First-principles data

Al3BP4 in P-43m; revPBE+D3; shear modulus (Hill average): 60.30 GPa; Young's modulus (Hill average): 150.5 GPa; energy of mixing from BP and AlP in the F-43m structure: 155.2 meV/atom; Poisson's ratio (Hill average): 0.248; Vickers hardness (empirical estimate): 9.105 GPa; longitudinal speed of sound in a polycrystal: 8.532 km/s
InBAsP in I212121; MACE-MPA-0 (machine-learned potential); shear modulus (Hill average): 22.78 GPa; Young's modulus (Hill average): 61.42 GPa; highest zone-centre vibration of the computed cell: 447.4 cm⁻¹; energy of mixing from InBAs2 and InBP2 in the P-4m2 structure: -14.41 meV/atom; Poisson's ratio (Hill average): 0.348; Vickers hardness (empirical estimate): 3.440 GPa